Simulation summary

With r²SCAN+rVV10, we obtain for layered hexagonal (held flat) Al0.75Sc0.25N with Zn on 8.33% of the cation sites and Hf on 8.33% of the cation sites (stress-free, one quasi-random Al28Sc12Hf4Zn4N48 cell) an effective coordination number (ECN) of Zn of 4.5, an average first-shell bond length of Zn of 2.109 Å, an effective coordination number (ECN) of N of 4.4 and an average first-shell bond length of N of 2.019 Å.

Calculations on the first transition state in the aqueous oxidation of the Si-Si bond of SiH(OH)-Si on an edge of a ten-atom cage cut from silicon and capped with H, as on a (100) face (a cluster model of silicon) by H2O2 with NH3 (3 further explicit waters, etchant at 1 mol/L, its parts already together, multistep oxidation; at this point: Si-O forms) with ωB97M-V/SMD//B3LYP-D4 yield a Wiberg bond order (WBO) of the silicon–silicon bond to the leaving group of 0.87, an intrinsic atomic orbital partial charge on the central silicon atom of 0.78 e, an IAO charge on the leaving Si of -0.04 e and a Si-O WBO (bond being formed) of 0.17.

Calculations on the reaction CH3CHCHCH2* → CH2CHCHCH2* + H* on Rh(100) with harmonic transition-state theory on RPBE//rev-vdW-DF2 yield a decadic logarithm of the forward rate coefficient in s⁻¹ at 200 °C of 8.5, a decadic logarithm of the forward rate coefficient in s⁻¹ at 300 °C of 9.1, a decadic logarithm of the forward rate coefficient in s⁻¹ at 400 °C of 9.6 and a log10(k$_{rev}$/s⁻¹) at 300 °C, per site at unit coverages of 6.6.

With LAK on r²SCAN geometries, we obtain for a Zn atom (bonded to 4 O; to 5 O without the defect; 3.25 Å from the defect) at interstitial H (charge -1; as a hydroxyl; nearest metals Zn at 2.7 Å, In at 2.7 Å, Zn at 2.8 Å, Zn at 3.1 Å and Zn at 3.1 Å) in amorphous In-Zn oxide (In:Zn = 1:2) (remark: such values missed their lab check; a learned potential made the glass; it may ionize in a larger cell; metals trap two of the electrons, and in HSE06 such forms are almost never as stable as charge +1; includes a lasting rearrangement of the glass) a ⁶⁷Zn C_Q of 35.0 MHz.

Calculations on the aqueous reaction Si(NHSiH$_{3}$)$_{2}$(NH$_{2}$)-NH$_{2}$ + F⁻ + NH$_{4}$⁺ (Si–N cleavage, silicon nitride cluster model) (3 further explicit waters, etchant at 1 mol/L, its parts already together, associative path) with B3LYP-D4/C-PCM (remark: this method missed its lab check; ωB97M-V's Si-N barriers are far below those from measured etch rates) yield a free energy difference at 25 °C between the two points that fix the ωB97M-V barrier (upper minus lower) of 55.6 kJ/mol.

With PBEsol on HSE06 geometries, we obtain for the Cu-N pair (Cu$_{Zn}$–N$_{O}$) in wurtzite zinc monoxide (P6$_{3}$mc) (charge +3, spin 1/2, about Cs symmetry, nucleus: Zn with 3 O at 1.91 Å, 3.16 Å from the atom with the most spin, mean of 2 alike) (remark: may be spin-contaminated) a C$_{Q}$(⁶⁷Zn) of 52.2 MHz and a N↑ − N↓ in the atom's Voronoi cell of 0.015 electrons.

With HSE06-D3(BJ)//r²SCAN+rVV10, we obtain for the ligand transfer F* + SnCl4 → Cl* + SnFCl3, which hands Cl to a top Mg atom (originally bonded to 5 F) on MgF$_{2}$ surface with (110) orientation (1.58 nm² cell) (remark: r2SCAN+rVV10 missed its lab check on barriers; a higher saddle may lie on the way; a lower path may exist; the product has a lower form; the saddle may be that of another motion) an overall activation energy with desorption included, taken as the largest climb from any state to a later one of 2.77 eV.

Calculations on a Se-for-O substitution (Se$_{O}$) in m-zirconium(IV) oxide (charge +3, spin 1/2, on the O site with 3 Zr at a mean 2.09 Å, about C1 symmetry, nucleus: Se with 2 O at 1.90 to 2.04 Å and 4 Zr at 2.58 to 3.03 Å, part of the defect and with the most spin) with r²SCAN on HSE06 geometries (remark: this charge is never the stable one) yield a N↑ − N↓ in the atom's Voronoi cell of 0.458 electrons.

With DLPNO-CCSD(T)/CBS//B3LYP-D4 plus ωB97M-V/SMD solvation, we obtain for the aqueous cleavage of the Si-Si bond of Si(OH)3-SiH2CH3 (a cluster model of carbon-doped silicon) by water (3 further explicit waters, in pure water, an alternative to the lowest path found, associative path) (remark: this method missed its lab check) an activation free energy at 25 °C (largest rise from the reactants or any earlier minimum) of 137.7 kJ/mol.

With r²SCAN, we obtain for scandium(III) nitride (Fm$\bar{3}$m) a q$_{Bader}$(Sc), 6-fold N-coordinated site of 1.87 e and a q$_{Bader}$(N), 6-fold Sc-coordinated site of -1.87 e.

With HSE06 ΔSCF on r²SCAN+rVV10 geometries, we obtain for an O atom (bonded to C and Hf; one of 4 alike) of intact adsorbed Hf(OEt)4 on a-SiO$_{2}$ functionalized with OH at 4.1 groups/nm² (coverage 0.34 per nm²) (remark: not checked against measurements; one small patch, and a learned potential made the glass; the surface is metastable, as it has a lower form; at best metastable, as a reacted form is lower) a core-level O 1s binding-energy shift (relative to O bonded to C and Hf in gaseous Hf(OEt)4, a mean over 4 such atoms) of 0.11 eV.

Calculations on thermal ALD of TiSi2 on Si-terminated C49-TiSi2(021) (axes a < c < b) from TiCpCl3, then SiH4, then H2 (doses: 10 Pa for 2 s then 100 Pa for 10 s then 100 Pa for 10 s, with 5 s purges) with a mean-field microkinetic model on r²SCAN+rVV10//rev-vdW-DF2 (worse than guessing on published processes) (remark: this model missed its lab check; the model has no sink for the precursor's carbon, so any that stays limits growth; some by-products' volatility is assumed; no growth of TiSi2, with solid SiC favoured; that may be false, as this functional puts deposition too far uphill) yield a net Si gain per ALD cycle at a substrate temperature of 400 °C of 0.014 atoms/nm² and a net Ti gain per ALD cycle at a substrate temperature of 400 °C of 0.0069 atoms/nm².

With r²SCAN+rVV10, we obtain for Ru(0001) slab, initially bare, with I surface coverage of 7.9 atoms per square nanometre (0.76 nm² cell) (remark: from a provisional projection) a mean ICOHP of the intact Ru–Ru back bonds before modification, for surface Ru bonded to 1 I of the added atoms of -1.57 eV and an avg. ICOHP (Ru–Ru back bonds, intact), after modification, surface Ru bound to 1 added I of -1.53 eV.

With HSE06, we obtain for a Pb-for-Mg substitution (Pb$_{Mg}$) in ordered Mg$_{0.75}$Cd$_{0.25}$Te (P$\bar{4}$3m) (an ordered alloy) a ZPL of the conduction-band-to-defect transition (initial charge state +1) of 1.93 eV, a reorganization energy for electron capture by the q = +1 defect of 0.27 eV, an average vibrational quantum for electron capture by a centre of charge +1 of 21 meV, a lower bound to the Huang-Rhys S factor for electron capture at a centre in charge state +1 of 12.9, a classical electron capture barrier for charge state +1 of 2.59 eV and an emission peak energy for radiative electron capture in charge state +1 of 1.66 eV.

Calculations on an O atom (neighbours Ga at 1.92 Å (which has 5 O), In at 2.08 Å (5 O), In at 2.10 Å (5 O)) in amorphous indium gallium oxide with an atomic In:Ga ratio of 1:1 (defect-free, quenched sample 6, 1 eV broadening, energy scale calibrated to ZnO's measured peak) with LAK with a full core hole on r²SCAN geometries (remark: such values missed their lab check; a learned potential made the glass) yield a rising-edge energy at 0.25 Mb in the O K-edge absorption spectrum of 531.37 eV, an E$_{centroid}$ (O K-edge XAS, 528–548 eV) of 538.55 eV, an O K-edge XANES peak energy (peak 1 of 3) of 533.0 eV, a photon energy of O K-edge absorption peak 2 of 3 of 539.7 eV and an energy position of peak 3 of 3 in the O K-edge absorption spectrum of 543.4 eV.

Calculations on an O atom (neighbours Zn at 1.90 Å (which has 4 O), Zn at 1.94 Å (4 O), Zn at 1.95 Å (4 O), Zn at 1.99 Å (4 O)) in amorphous gallium zinc oxide with an atomic Ga:Zn ratio of 1:5 (defect-free, quenched sample 7, 1 eV broadening, energy scale calibrated to ZnO's measured peak) with r²SCAN with a full core hole (remark: such values missed their lab check; a learned potential made the glass) yield a rising-edge energy at 0.25 Mb in the O K-edge absorption spectrum of 532.13 eV, an E$_{centroid}$ (O K-edge XAS, 528–548 eV) of 539.10 eV, an O K-edge XANES peak energy (peak 1 of 3) of 534.4 eV, a photon energy of O K-edge absorption peak 2 of 3 of 537.9 eV and an energy position of peak 3 of 3 in the O K-edge absorption spectrum of 545.5 eV.

With HSE06, we obtain for a Ni-for-Ti substitution (Ni$_{Ti}$) in rutile (titanium(IV) oxide) (charge +2, spin 1, about Cs symmetry, nucleus: O with 1 Ni at 1.86 Å and 2 Ti at 2.20 to 2.22 Å, with the most spin, mean of 2 alike) (remark: a lower, rearranged state exists; the ground state is unsure) a p-orbital spin population in the atom's PAW sphere of 0.739 electrons.

Calculations on an In atom (bonded to 5 O; 3.18 Å from the defect) at an O vacancy holding one H (charge -1; as H on metal; the missing O was bonded to 3 In; nearest metals In at 1.7 Å, In at 1.9 Å, In at 2.3 Å, Zn at 3.0 Å and In at 3.8 Å) in amorphous indium zinc oxide with an atomic In:Zn ratio of 5:1 with HSE06 on r²SCAN geometries (remark: such values missed their lab check, which had only other elements; a learned potential made the glass; it may ionize in a larger cell; metals trap two of the electrons, and in HSE06 such forms are almost never as stable as charge +1) yield a ¹¹⁵In C_Q of 250 MHz.

With rev-vdW-DF2 with spin-orbit coupling, we obtain for a 6-layer stack of BN in Ab Ca Ab Ca Ab Bc stacking (sites lettered from the bottom, anions in capitals) (remark: not checked against measurements) a VBM weight on layer 6 from the bottom of 0.00 %, a CB edge position (M point) vs. top vacuum level of -1.580 eV, a contribution of layer 1 from the bottom to the conduction band minimum of 0.00 %, a contribution of layer 2 from the bottom to the conduction band minimum of 0.00 %, a contribution of layer 3 from the bottom to the conduction band minimum of 7 % and a contribution of layer 4 from the bottom to the conduction band minimum of 20 %.

With rev-vdW-DF2, we obtain for an ordered monolayer of the carboxylic acid C13H26O2 (R-COOH → RCOO* + ½ H2, R = dodecyl) on bare WC(0001), ending in W (remark: not checked against measurements; a small difference, which magnifies errors; at one density or more, a carboxylate has bent over, and binds through its carbon too) a grafting energy per additional molecule between grafting densities of 3.90 and 4.55 nm⁻² (negative = favourable) of -3.5 eV and a grafting energy per additional molecule between grafting densities of 4.55 and 5.47 nm⁻² (negative = favourable) of -3.5 eV.

With ωB97M-V/C-PCM//B3LYP-D4, we obtain for Ga–As bond cleavage in Ga(OH)$_{2}$(H$_{2}$O)-AsH$_{2}$ (a cluster model of GaAs) by H$_{3}$PO$_{4}$ in aqueous solution (4 further explicit waters, etchant at 1 mol/L, a path on which the metal first binds the new group) (remark: this method missed its lab check; includes the metal's uptake of water; the metal may hold too few waters) a G$_{rel}$ of the 3rd TS (Ga-As bond-breaking step, T = 25 °C, zero at isolated reactants) of -3.6 kJ/mol.

With r²SCAN, we obtain for a Zn atom (bonded to 5 O at 1.97 to 2.41 Å) in amorphous oxide with a metal composition of In:Ga:Zn = 1:1:4 (defect-free, quenched sample 6) (remark: such values missed their lab check; a learned potential made the glass) a ⁶⁷Zn C_Q of 16.8 MHz and an electric field gradient asymmetry parameter of 0.35.

With r²SCAN, we obtain for Mg on Al's site next to Mg on Al's site in alpha-Al2O3 (R-3c) (in its lowest form at each charge) (remark: not checked against measurements) a defect relaxation volume for q = 0 of 9.5 Å^3.

Calculations on gas-phase ligand exchange between GeH$_{4}$ and SiCl$_{4}$ to form GeH$_{3}$Cl and SiHCl$_{3}$ with PBE0-D3(BJ)//ωB97X-D3(BJ) (remark: not checked against measurements) yield a Δ$_{r}$H(298 K) of 21.0 kJ/mol.

Calculations on the breaking of the gallium–oxygen bond by H$_{3}$PO$_{4}$ in water in the Ga(OH)$_{2}$(H$_{2}$O)–OIn(OH)$_{2}$(H$_{2}$O) cluster model of indium, gallium, zinc or tin oxide (for example IGZO or ITO) (3 further explicit waters, etchant at 1 mol/L, a path on which the metal first binds the new group) with ωB97M-V/SMD//B3LYP-D4 (remark: this method missed its lab check; the metal has fewer neighbors than in many solids, so may react far more easily than its film; the metal may hold too few waters; ωB97M-V's barriers on metals are below measured ones; forms with a further bridge, which can be much lower, were left out) yield an electronic part (gas phase) of the Gibbs activation barrier at 25 °C of 52.4 kJ/mol, a continuum solvation contribution to ΔG‡ at 25 °C of 10.5 kJ/mol, a contribution of the zero-point energy change to the free energy of activation at 25 °C of -14.2 kJ/mol, a thermal contribution to the activation enthalpy (excluding zero-point energy) at 25 °C of 1.9 kJ/mol and an entropy correction (-TΔS) to the Gibbs activation energy at 25 °C of -4.3 kJ/mol.

With r²SCAN + transition-state theory with a kT/h prefactor, we obtain for an O vacancy in the near-interface region of SiO$_{2}$ on polar-face Al$_{0.25}$Ga$_{0.75}$N (5.9 Å into the amorphous SiO2 from interface 1, the metal face, (0001), of Al0.25Ga0.75N against SiO2, total charge +1, reaction: among the atoms of Si-H-Si, a step that breaks O-Si and Si-H and forms Ga-O and O-H) (remark: one path at one site in one model; a more direct path may be much lower; may include a change elsewhere in the stack; not checked against measurements) a log₁₀ of the forward reaction rate (s⁻¹) including zero-point energy at 125 °C of -33.0, a log₁₀ of the forward reaction rate (s⁻¹) including zero-point energy at 400 °C of -14.0, a zero-point-corrected log10 of the reverse reaction rate in s⁻¹ at 125 °C of 8.5 and a zero-point-corrected log10 of the reverse reaction rate in s⁻¹ at 400 °C of 10.5.

Calculations on the Sn-Cu pair (Sn$_{Si}$–Cu$_{i}$) in diamond cubic elemental silicon (charge 0, spin 1/2, about C2v symmetry, nucleus: Sn with 4 Si at 2.53 to 2.59 Å and 1 Cu at 2.77 Å, part of the defect, 2.77 Å from the atom with the most spin) with HSE06 (remark: probably depends on the cell's size) yield a N↑ − N↓ in the atom's Voronoi cell of 0.007 electrons, a s-orbital spin population in the atom's PAW sphere of 0.005 electrons, a p-orbital spin population in the atom's PAW sphere of -0.001 electrons and a N$_{d}$↑ − N$_{d}$↓ in the atom's PAW sphere of 0.003 electrons.

With harmonic transition-state theory on rev-vdW-DF2, we obtain for cyclo[C(CH$_{3}$)CH$_{2}$CH$_{2}$CH$_{2}$CH$_{2}$](ads) → cyclo[C(CH$_{3}$)CH$_{2}$CH$_{2}$CH$_{2}$CH](ads) + H(ads) on Si-terminated HfSi(210) (axis convention b < c < a) (remark: this method missed its lab check on barriers) a decadic logarithm of the forward rate coefficient in s⁻¹ at 200 °C of 10.0, a decadic logarithm of the forward rate coefficient in s⁻¹ at 300 °C of 10.6, a decadic logarithm of the forward rate coefficient in s⁻¹ at 400 °C of 11.1 and a log10(k$_{rev}$/s⁻¹) at 300 °C, per site at unit coverages of 8.4.

Calculations on the reaction Al(N(CH3)2)2(iPr-amd)* → Al(N(CH3)2)2* + iPr-amd* on Al-terminated Ni2Al3(10-11) (iPr-amd: N,N'-diisopropylacetamidinate) with harmonic transition-state theory on RPBE//rev-vdW-DF2 yield a decadic logarithm of the forward rate coefficient in s⁻¹ at 200 °C of -3.0, a decadic logarithm of the forward rate coefficient in s⁻¹ at 300 °C of -0.3, a decadic logarithm of the forward rate coefficient in s⁻¹ at 400 °C of 1.7, a log10(k$_{rev}$/s⁻¹) at 300 °C, per site at unit coverages of -8.6 and a log10 of the reactive sticking probability at 300 °C of -21.7.

Calculations on the etch step (*Ge)2GeI2 + HI(g) → (*Ge)GeI3 + *GeH (HI breaking the Ge-Ge back bond; once the site has reacted with 1 HI) on Ge(100)-(2×1), with one H on each dimer atom (1.28 nm² cell) with HSE06-D3(BJ)//r²SCAN+rVV10 with a ωB97M-V cluster correction (remark: r2SCAN+rVV10 missed its lab check on barriers; a lower path may exist) yield an E$_{act}$ (adsorbed reactants → TS) of 1.47 eV, a transition-state energy minus the sum of the isolated reactant energies of 1.15 eV, a reverse activation energy of 1.58 eV and an overall reaction barrier, taken as the greatest climb from any state to one after it of 1.47 eV.

With r²SCAN, we obtain for Sn on Zn's site in ZnTe (F-43m) (net spin 1 μB at charge +1 and 0 μB at charge 0) (remark: this method missed its lab check) an ε(+1/0) − E$_{v}$ of 0.80 eV and an E$_{c}$ − ε(+1/0) of 1.01 eV.

Calculations on a recoiling W atom in tungsten(IV) selenide (2H polytype, bonded to 6 Se, 150-atom cell at 0 K, at r2SCAN+rVV10's lattice, kicked along [0.69 0.31 -1 -0.51], 31° from pointing at a bonded neighbour, on a line that passes 1.3 Å from the Se atom 2.2 Å ahead) with r²SCAN molecular dynamics (remark: not checked against measurements) yield a displacement threshold energy E$_{d}$ for creating a stable defect of any kind of 26.0 eV and a TDE for Frenkel pair production (PKA or any other atom) of 26.0 eV.